compound  theory  computed min. direct gap [eV]  calculated density [g/cm³]  decomposition energy (negative if stable) [meV per atom]  experiment
bismite (bismuth oxide)  DFT-HSE06  3.69  9.08  7  density 9 g/cm³ (bismite); Bi2O3 (β, tetragonal, P-421c): band gap 2.58 eV